At the PBEsol level, Sn3STe2 in I4/mmm shows an E_f of -0.29 eV/atom.
According to PBEsol, ZnNi2TiSr in Amm2 (-1% (001) biaxial strain) has a DOS within ~0.2 eV of EF of 0.795 states/eV per atom, an energy relative to the unstrained structure of 0.746 meV/atom and a half-trace of the in-plane stress tensor (compression negative) of -0.562 GPa.